Simulation summary

We ran DFT-HSE06 on AgCu3InMg (R3m, rhombohedral) and found that its calculated E_gap is 0.00 eV.

We ran DFT-PBEsol on Mn5RuSc4Sn2 (C2/m, monoclinic) and found that its mean density of states in a window of roughly ±0.4 eV centred on EF is 1.165 states/eV per atom, its spin polarization near the Fermi level is -64.54 %, its Hill shear modulus is 47.88 GPa, its Young's modulus (Voigt–Reuss–Hill average) is 127.4 GPa, its maximum phonon frequency at Γ (simulation cell) is 269.3 cm^-1 and its maximum site-projected spin moment is 2.175 μB.